DFT results

Q: What does RPBE give for a lone Zn adatom at a step of Au(100) whose edge runs along a close-packed row (remark: the same calculation in r2SCAN+rVV10 missed its lab check on metal adatoms)?
A: The step-foot adsorption energy, E$_{ads}$ = E(slab+atom) − E(slab) − E(atom) is -1.168 eV.